Computed values

DFT-PBEsol gives As-site Ge (GeAs) in a sheet of BAs (1 in every 16 substituted) a work function of 5.00 eV. DFT-PBE gives a (110) slab of zincblende HgTe (thickness t = 9.4 Å) a calculated band gap of 0.65 eV. In experiments on bulk HgTe (zincblende, F-43m), the band gap is 0.0 eV (298 K, zero-gap, direct). HSEsol gives RuTi2Sr3O9 (space group P-3m1) a calculated band gap of 0.00 eV. DFT (LDA) predicts that Al2PAs (space group Pmn21) (remark: doubtful: it includes the strain energy of another functional's geometry) has a formation energy of -0.53 eV per atom. DFT-PBEsol gives CoPt2NiAl4 (space group Amm2) (under +1.5% of biaxial strain in the (001) plane (on the ordered crystal's own axes)) (remark: doubtful: a missing or small moment may come from starting with too little spin, or none) a density of states within about 0.4 eV of the Fermi level of 0.494 states/eV per atom. rVV10 gives a sheet of SnGe3I8 (space group R-3m) (3 layers) an ionization potential of 5.83 eV. DFT (LDA) gives a neutral Nb interstitial (Nb_{i}) in Nb2ScYO8 (space group P2) (simulation box of 24 atoms) (remark: doubtful: the moment doesn't fit the electron count, so bands are partly filled on this k-mesh) a net spin moment of the cell of 0.819 μB and a largest spin moment on one atom of 0.170 μB. RPBE predicts that the (11-20) surface of Ga2AlP2As (space group P3m1) (3.9 Å film) (remark: doubtful: it includes the strain energy of another functional's geometry) has a surface energy of 0.49 J/m². PET-OMAD-S (machine-learned potential) predicts that In2SbGa6Al3P12 (space group C2) has an elastic Debye temperature of 313.5 K. DFT-PBE predicts that a freestanding sheet of BiSnSbTe4 has a calculated widest gap near the Fermi level of 0.697 eV and a calculated gap between filled and empty levels of 0.697 eV. WC predicts that Sn3Si5 (space group P-43m) has a hole mass (harmonic mean over directions) of 0.148 m_e, a shear modulus (Hill average) of 41.31 GPa, a Young's modulus (Hill average) of 102.8 GPa, a highest zone-centre vibration of the computed cell of 427.5 cm⁻¹, an energy of mixing from Si and Sn in the Fd-3m structure of 137.5 meV/atom and a Poisson's ratio (Hill average) of 0.244. DFT (LDA) gives the (010) surface of TiTaSi4 (space group Amm2) (5.3 Å film) a density of states within about 0.2 eV of the Fermi level of 0.640 states/eV per atom. DFT-PBEsol gives spinel In2MgO4 a mean electron effective mass of 0.25 electron masses. DFT-PBE predicts that the (111) surface of L12 LaPb3 (space group Pm-3m) (5.7 Å film) has a work function of 3.41 eV. GFN1-xTB (tight binding) gives Ge5C3 (space group P-43m) a Poisson's ratio (Hill average) of 0.260, a Vickers hardness (empirical estimate) of 10.41 GPa, a longitudinal speed of sound in a polycrystal of 6.267 km/s, a transverse speed of sound in a polycrystal of 3.570 km/s and an elastic Debye temperature of 475.8 K. DFT-PBEsol gives Mn2S3O (space group Pmn21) (remark: not the ground state) a formation energy of -0.75 eV per atom. HSE06@PBE predicts that a freestanding sheet of SnGeSb4Te8 (space group P2/m) (1L) has an electron affinity of 4.00 eV. MACE-MPA-0+D3(BJ) (machine-learned potential) gives Pb-site Ga (GaPb) in 2H-PbI2 (-0.75% biaxial strain in the (0001) plane, 1/9 doping) a substitution energy of 1.01 eV. HSE06@PBE predicts that a (11-20) slab of Ga2PAs (space group P3m1) (thickness t = 3.9 Å) has a calculated smallest direct gap of 2.582 eV. Experiment gives GaP0.5As0.5 (alloy, F-43m) a smallest direct gap of 2.04 eV (polycrystal, 1e+17 carriers per cm³, 300 K, electroreflectance). DFT-PBEsol predicts that S-site Cl (ClS) in pyrite-type OsS2 (1 in every 32 substituted) (remark: doubtful: the average over energy may be far from the value at the Fermi level itself, and can even change the other way) has a density of states within about 0.4 eV of the Fermi level of 0.053 states/eV per atom. DFT (r2SCAN) predicts that Au3Nb (space group Fm-3m) (remark: doubtful: it includes the strain energy of another functional's geometry) has an energy of mixing from Nb and Au in the Im-3m structure of -38.87 meV/atom. r²SCAN+D3(BJ) predicts that a neutral As interstitial in Ga2Al2P3As (space group Pm) (32-atom cell, from the pure elements) (remark: doubtful: it includes the strain energy of another functional's geometry) has a formation energy of 4.35 eV. optB88-vdW gives Mg3ZnTeSe3 (space group Imma) a calculated band gap of 0.67 eV. DFT-PBEsol predicts that the (010) surface of LaY3O6 (space group Cm) (7.3 Å film) has an electron affinity of 1.35 eV. r²SCAN+rVV10 gives InScGe2Sb2Te8 (space group R3m) a calculated band gap of 0.00 eV. DFT-PBE gives neutral interstitial C (C_{i}) in WTiHf2Si8 (space group C222) (simulation box of 24 atoms) a density of states within about 0.4 eV of the Fermi level of 0.317 states/eV per atom. DFT-PBE gives Si-site Ga (GaSi) (10-fold site) in NiCoSi4 (space group R-3m) (1 in every 16 substituted) (remark: doubtful: it includes the strain energy of another functional's geometry) a substitution energy of 0.40 eV. MACE-MPA-0 (machine-learned potential) predicts that AlInSc2O6 (space group R3) has a volume of 11.4 Å³ per atom. PBE+D3 gives a freestanding sheet of BiSbTe3 (space group R3m) (layer count 3) (remark: doubtful) an ionization potential of 4.82 eV. DFT-PBE gives the (100) surface of Ga3AsSb2 (space group I-4m2) (10.6 Å film) (remark: doubtful: it includes the strain energy of another functional's geometry) a surface energy of 0.47 J/m². rev-vdW-DF2 gives PtAg (space group P4/mmm) a volume of 16.4 Å³ per atom. DFT (LDA) predicts that a sheet of Sn2Ge6S3Se5 (space group Pm) (2 layers) has a calculated band gap of 0.73 eV.